Calculated properties

1. S1 Sb2 Se1 Te1 in Cm, No. 8, ultrathin sheet, layer count 1: rVV10 (remark: doubtful) electron affinity χ 5.2 eV
2. Al3 As2 P1(010) in Imm2, No. 44, 17.9 Å slab: TPSS electron affinity χ 4.5 eV
3. InGaAlP3 in Cc, (010) surface, 11.9 Å film: v2-sregTM electron affinity χ 4.0 eV
4. Ba1 N3 W1(010) in C2/m, No. 12, 7.7 Å slab: HSE06 electron affinity χ 1.6 eV
5. Mg2 Pb3 S3 Se2(112̄0) in R3m, No. 160, 8.1 Å slab: HSE06 (remark: doubtful: the cells may differ in a second way, such as a distortion that only some of them made, so their differences needn't come from the stated change) electron affinity χ 3.0 eV
6. Rb2CdSbH in P21/m, (010) surface, 7.1 Å film: r²SCAN+SOC electron affinity χ 1.6 eV
7. Cs1 F3 Na2(010) in Immm, No. 71, 4.6 Å slab: WC electron affinity χ 1.0 eV
8. InAlO3 in Pnma, (100) surface, 5.2 Å film: HISS+SOC electron affinity χ 4.0 eV
9. yttrium titanium oxysulfide(101) in I4/mmm, No. 139, 3.7 Å slab: HSE06 electron affinity χ 3.8 eV
10. potassium tetrachloridoferrate(III) in P2₁/c, No. 14, (001) surface, 9.7 Å slab: HSEsol electron affinity χ 5.1 eV
11. As1 Bi1 Se3 in R3m, No. 160, ultrathin sheet, 2 ML: rVV10 electron affinity χ 5.3 eV
12. Fr1 I3 Zn1(010) in Cmc2₁, No. 36, 14.7 Å slab: r2SCAN electron affinity χ 2.5 eV
13. Ca2 Cd1 O3(101̄0) in P3̄m1, No. 164, 5.9 Å slab: HSEsol electron affinity χ 2.8 eV
14. Cs2RuO2Cl4 in I4/mmm, (100) surface, 14.5 Å film: r2SCAN electron affinity χ 5.2 eV
15. Br1 Cl5 Pt1 Tl2(100) in I4mm, No. 107, 10.4 Å slab: PBEsol electron affinity χ 5.3 eV
16. CsAgCl2 in P4/nmm, (100) surface, 5.0 Å film: HSEsol electron affinity χ 2.5 eV
17. Sr2HfBiO6 in P21/c, (010) surface, 11.9 Å film: r2SCAN electron affinity χ 3.7 eV
18. I4 Mg1 V1, neutral vacant I site (next to 1 Mg and 2 V) in a sheet, 36-atom simulation cell: PBEsol electron affinity χ 3.5 eV
19. Cd1 Rb2 Sn1 Te4(100) in I4̄2m, No. 121, 4.4 Å slab: PBEsol electron affinity χ 3.7 eV
20. Ca1 Hg1 I2(112̄0) in R3̄m, No. 166, 15.4 Å slab: LDA electron affinity χ 2.9 eV
21. lizardite-1T (Mg₃H₄Si₂O₉), ultrathin sheet, layer count 1: r²SCAN+D3(BJ) (remark: doubtful) electron affinity χ 0.5 eV
22. Cs2TlVSe4 in I-42m, (001) surface, 11.5 Å film: r2SCAN electron affinity χ 4.1 eV
23. LiScI4 in C2/m, sheet, 2 layers: sX-LDA electron affinity χ 4.4 eV
24. CmCl3 in P63/m, (10-10) surface, 6.4 Å film: HSE06 electron affinity χ 3.0 eV
25. scandium oxyiodide, substitutional Br impurity at the I site (2-fold site) in a sheet, 12.5% Br-doped: HSE12 (remark: doubtful) electron affinity χ 3.1 eV
26. Cd5 S2 Se3(112̄0) in R3m, No. 160, 4.2 Å slab: r2SCAN electron affinity χ 3.7 eV
27. barium trisulfide(100) in Aea2, No. 41, 13.7 Å slab: HISS electron affinity χ 2.6 eV
28. Hf3TiS5Se3, sheet: r2SCAN (remark: doubtful) electron affinity χ 5.4 eV
29. Cl1 S1 Sc1 in Pmmn, No. 59, ultrathin sheet, layer count 1: LDA electron affinity χ 4.9 eV
30. As1 Cs1 K2 O4(100) in I4̄2m, No. 121, 6.4 Å slab: HSE03 electron affinity χ 1.0 eV
31. AlGeTe3 in P-31m, sheet, 2 layers: vdW-DF-cx electron affinity χ 4.2 eV
32. In2 Sc3 Te6(110) in C2/m, No. 12, 11.9 Å slab: r2SCAN electron affinity χ 4.7 eV